[r²SCAN with HSE06 band edges] YH2/4H-SiC (0001) metal-semiconductor junction (remark: this method failed its lab check): Schottky barrier to the conduction band = 1.06 eV, Schottky barrier to the valence band = 2.08 eV
[HSE06 + SOC] junction between ZnO and Mg0.3125Zn0.6875O grown on ZnO(10−10) (remark: this method failed a lab check: barrier for holes): VBO (first layer relative to the second layer) = 0.304 eV